- TaNbMo2 (P4/mmm): rMS-RPBEl V/N 16.6 Å^3/atom
- CdZn3O4 (P-4m2): vdW-DF2 V/N 14.1 Å^3/atom
- monoclinic Y4GaSi3 (Cm, No. 8): r²SCAN V/N 22.3 Å^3/atom
- triclinic Sn3GeO4 (P1, No. 1): r²SCAN+rVV10 V/N 18.1 Å^3/atom